Calculated properties

Compound & Space group & System & Method & Result \\
\hline
CdPbBiSb & I212121 & - & PBEsol & DOS near EF (about ±0.2 eV) 0.171 states/eV per atom \\
Sc6AgTeSe & P-62m & - & PBEsol & DOS near EF (about ±0.4 eV) 1.078 states/eV per atom \\
ordered SnS0.8Se0.2 & I4/m & - & PET-OMat-S (machine-learned potential) & volume 25.6 Å3/atom \\
InCrO2 & C2/m & - & SCAN+rVV10 & DOS near EF (about ±0.4 eV) 0.051 states/eV per atom; largest local spin magnetic moment μ_spin 2.781 μB \\
In2AlSb3 & Cmmm & - & HLE17 & theoretical electronic band gap 0.00 eV \\
TiMo2SiN2 & P4mm & - & r2SCAN & DOS near EF (about ±0.2 eV) 0.845 states/eV per atom \\
Sr2TaNbN2O4 & P4cc & pressurized to 7.5 GPa & r2SCAN & hole eff. mass (directional harmonic avg.) 0.492 m₀ \\
Na2AuCoO4 & Pm & biaxially strained by +2% in the (100) plane & HSE06 & largest local spin magnetic moment μ_spin 1.791 μB \\